Crystal	Space group	Theory	Result
TiV2Mn3	P4/mmm	r2SCAN	mean Bader basin volume (Ti) 10.6 Å³; mean Bader basin volume (V) 11.4 Å³; mean Bader basin volume (Mn) 15.5 Å³
NpSn2Cl8	C2/m	r2SCAN+rVV10	calculated band gap 1.47 eV